Computed values

* (0 1 0) La2PtPd2 surface (Immm), 13.3 Å thick film: HSE density of electronic states g(E) within roughly 0.2 eV on either side of the Fermi level 0.590 states/eV per atom
* TaWC2, film, in (11-20) orientation,, t ≈ 7 Å, outermost Ta atoms replaced with Nb: GGA-PBEsol density of electronic states g(E) within roughly 0.2 eV on either side of the Fermi level 0.583 states/eV per atom
* (1 1 0) CaMgY2 surface (P4/mmm), 10.6 Å thick film: r²SCAN density of electronic states g(E) within roughly 0.2 eV on either side of the Fermi level 1.229 states/eV per atom
* Mg3Y3IrZn2 (P-62m): r2SCAN+SOC density of electronic states g(E) within roughly 0.2 eV on either side of the Fermi level 1.013 states/eV per atom
* Sc6IrAs2 (P-62m): HSE12s density of electronic states g(E) within roughly 0.2 eV on either side of the Fermi level 0.870 states/eV per atom
* Sc3Ru2Ir, film, in (10-10) orientation,, around 8 Å thick, {211} surface in the parent cubic setting, substitutional Pt on the outermost Ir sites: MS-PBEl density of electronic states g(E) within roughly 0.2 eV on either side of the Fermi level 0.550 states/eV per atom
* In4SbSe3 (I4/mmm): r²SCAN density of electronic states g(E) within roughly 0.2 eV on either side of the Fermi level 0.352 states/eV per atom
* CaLaYAg (P4mm), (110) surface, 5.1 Å film: r2SCAN+D3(BJ)-ATM density of electronic states g(E) within roughly 0.2 eV on either side of the Fermi level 1.025 states/eV per atom